SrMg6Cu2 (P4/mmm, #123) was studied in r2SCAN, where its plasma frequency equals 6.31 eV, its RMS Fermi velocity equals 8.93 ×10⁵ m/s, its interconnect figure of merit ρλ equals 11.5 ×10⁻¹⁶ Ω m², its minimum plasma frequency equals 5.47 eV, its highest plasma frequency ωp in any direction equals 6.69 eV and its ρ0λ along the best axis equals 10.2 ×10⁻¹⁶ Ω m².

Within r2SCAN, LaPd5Au2 (I4/mmm) is found to have a plasma frequency of 3.69 eV, an RMS Fermi velocity of 5.88 ×10⁵ m/s, an interconnect figure of merit ρλ of 23.1 ×10⁻¹⁶ Ω m², a minimum plasma frequency of 3.57 eV, a highest plasma frequency ωp in any direction of 3.92 eV and a ρ0λ along the best axis of 21.0 ×10⁻¹⁶ Ω m².

V3MnRu4 (R-3m) was studied in r2SCAN, where its plasma frequency equals 2.52 eV, its RMS Fermi velocity equals 2.40 ×10⁵ m/s, its interconnect figure of merit ρλ equals 22.2 ×10⁻¹⁶ Ω m², its minimum plasma frequency equals 1.83 eV, its highest plasma frequency ωp in any direction equals 2.80 eV and its ρ0λ along the best axis equals 17.1 ×10⁻¹⁶ Ω m².

Ti2MoSn (P4/mmm, #123) was studied in r2SCAN, where its plasma frequency equals 3.30 eV, its RMS Fermi velocity equals 3.87 ×10⁵ m/s, its interconnect figure of merit ρλ equals 18.8 ×10⁻¹⁶ Ω m², its minimum plasma frequency equals 3.10 eV, its highest plasma frequency ωp in any direction equals 3.67 eV and its ρ0λ along the best axis equals 16.5 ×10⁻¹⁶ Ω m².

Mn3NiIr12 (P4/mmm) was studied in r2SCAN, where its plasma frequency equals 4.74 eV, its RMS Fermi velocity equals 3.50 ×10⁵ m/s, its interconnect figure of merit ρλ equals 8.72 ×10⁻¹⁶ Ω m², its minimum plasma frequency equals 4.01 eV, its highest plasma frequency ωp in any direction equals 5.06 eV and its ρ0λ along the best axis equals 7.71 ×10⁻¹⁶ Ω m².

SrInP (Pnma, #62) was studied in r2SCAN+rVV10, where its plasma frequency equals 1.12 eV, its RMS Fermi velocity equals 4.05 ×10⁵ m/s, its interconnect figure of merit ρλ equals 174 ×10⁻¹⁶ Ω m², its minimum plasma frequency equals 0.85 eV, its highest plasma frequency ωp in any direction equals 1.51 eV and its ρ0λ along the best axis equals 109 ×10⁻¹⁶ Ω m².

Within r2SCAN, MgCoSi (P4/nmm, #129) is found to have a plasma frequency of 4.97 eV, an RMS Fermi velocity of 6.06 ×10⁵ m/s, an interconnect figure of merit ρλ of 12.8 ×10⁻¹⁶ Ω m², a minimum plasma frequency of 4.79 eV, a highest plasma frequency ωp in any direction of 5.30 eV and a ρ0λ along the best axis of 11.6 ×10⁻¹⁶ Ω m².

Zr3Ru2Pt (P4/mmm) was studied in r2SCAN, where its plasma frequency equals 4.86 eV, its RMS Fermi velocity equals 4.98 ×10⁵ m/s, its interconnect figure of merit ρλ equals 11.1 ×10⁻¹⁶ Ω m², its minimum plasma frequency equals 4.52 eV, its highest plasma frequency ωp in any direction equals 5.47 eV and its ρ0λ along the best axis equals 8.69 ×10⁻¹⁶ Ω m².

KSn2P2 (R-3m) was studied in r2SCAN+rVV10, where its plasma frequency equals 2.23 eV, its RMS Fermi velocity equals 4.11 ×10⁵ m/s, its interconnect figure of merit ρλ equals 44.2 ×10⁻¹⁶ Ω m², its minimum plasma frequency equals 1.15 eV, its highest plasma frequency ωp in any direction equals 2.60 eV and its ρ0λ along the best axis equals 33.6 ×10⁻¹⁶ Ω m².

Within r2SCAN, Y6GaSe2S3 (C2/m, #12) is found to have a plasma frequency of 4.00 eV, an RMS Fermi velocity of 6.50 ×10⁵ m/s, an interconnect figure of merit ρλ of 20.5 ×10⁻¹⁶ Ω m², a minimum plasma frequency of 3.85 eV, a highest plasma frequency ωp in any direction of 4.25 eV and a ρ0λ along the best axis of 18.8 ×10⁻¹⁶ Ω m².

Sc3Os2Al (P4/mmm) was studied in r2SCAN, where its plasma frequency equals 4.64 eV, its RMS Fermi velocity equals 5.58 ×10⁵ m/s, its interconnect figure of merit ρλ equals 13.9 ×10⁻¹⁶ Ω m², its minimum plasma frequency equals 3.18 eV, its highest plasma frequency ωp in any direction equals 5.22 eV and its ρ0λ along the best axis equals 11.1 ×10⁻¹⁶ Ω m².

Te3Se (Pmmn) was studied in r2SCAN+rVV10, where its plasma frequency equals 2.12 eV, its RMS Fermi velocity equals 4.67 ×10⁵ m/s, its interconnect figure of merit ρλ equals 55.2 ×10⁻¹⁶ Ω m², its minimum plasma frequency equals 1.65 eV, its highest plasma frequency ωp in any direction equals 2.49 eV and its ρ0λ along the best axis equals 41.3 ×10⁻¹⁶ Ω m².